Calculated properties

When Au substituting for Al in Fe3Al in Fm-3m (1 in 8) is calculated with r²SCAN, the D(E) averaged from about 0.4 eV below to about 0.4 eV above E<sub>F</sub> is 0.775 states/eV per atom, the spin polarization near E<sub>F</sub> is -57.68 %, the net spin magnetisation per cell is 61.39 μB and the maximum atom-resolved spin moment is 2.759 μB.